DFT results

| Crystal | Case | Functional | r(As-Al), bond formed, in the product geometry [angstrom] | r(H-As), bond formed, in the product geometry [angstrom] |
|---|---|---|---|---|
| clean AlAs (110) facet | reaction AsH3(g) → AsH2* + H* (dissociative adsorption; AsH2 goes to the Al atom and H to the As atom) at two bonded surface atoms (bare Al and bare As), surface cell area 1.36 nm² | r2SCAN+rVV10 | 2.44 | 1.56 |